{"formula": "Sb4SeS2", "sg": "R-3m", "xc": "r2SCAN+D4", "B_0 [GPa]": 34}
{"formula": "ZrVMo", "sg": "Imma", "xc": "DFT (r2SCAN)", "B_0 [GPa]": 166}
{"formula": "NaNd(SeO4)2", "sg": "P-1", "xc": "DFT (r2SCAN)", "B_0 [GPa]": 59}
{"formula": "Y2Ni3Si5", "sg": "Ibam", "xc": "DFT (r2SCAN)", "B_0 [GPa]": 143}
{"formula": "Hg6Tl", "sg": "P4/mmm", "xc": "r2SCAN+rVV10", "B_0 [GPa]": 28}
{"formula": "zinc blende GeSi", "xc": "r2SCAN+rVV10", "B_0 [GPa]": 86}
{"formula": "Li3Hg3Sn", "sg": "Cmmm", "xc": "r2SCAN+rVV10", "B_0 [GPa]": 38}
{"formula": "Na6MgTi3Si2O8(PO4)4", "sg": "P1", "xc": "r2SCAN+rVV10", "B_0 [GPa]": 101}
{"formula": "CaAg6Ga2", "sg": "P4/mmm", "xc": "DFT (r2SCAN)", "B_0 [GPa]": 81}
{"formula": "TiMo2C2", "sg": "C2/c", "xc": "DFT (r2SCAN)", "B_0 [GPa]": 243}
{"formula": "Y24Al7RhO48", "sg": "P1", "xc": "DFT (r2SCAN)", "B_0 [GPa]": 149}
{"formula": "Ta2WRe", "sg": "Fm-3m", "xc": "DFT (r2SCAN)", "B_0 [GPa]": 280}
{"formula": "Na2BrCl", "sg": "P4/mmm", "xc": "DFT (r2SCAN)", "B_0 [GPa]": 25}
{"formula": "Hf2RuOs", "sg": "Fm-3m", "xc": "r2SCAN+rVV10", "B_0 [GPa]": 228}
{"formula": "MgBe2Te3", "sg": "Cmc2_1", "xc": "DFT (r2SCAN)", "B_0 [GPa]": 51}
{"formula": "Ca2Mo3O8", "sg": "P-1", "xc": "r2SCAN+U+rVV10", "B_0 [GPa]": 128}